Simulation summary

crystal; system; method; ratio of the Eckart tunneling-corrected to the uncorrected rate constant for the highest TS at 100 °C; ratio of the Eckart tunneling-corrected to the uncorrected rate constant for the highest TS at 200 °C; ratio of the Eckart tunneling-corrected to the uncorrected rate constant for the highest TS at 300 °C; ratio of the Eckart tunneling-corrected to the uncorrected rate constant for the highest TS at 400 °C
gas-phase protolysis Ir(EtCp)(chd) + HI → Ir(chd)I + EtCpH; EtCpH: 1-ethylcyclopentadiene, chd: 1,3-cyclohexadiene; ωB97M-V//ωB97X-D3(BJ); 1; 1; 1; 1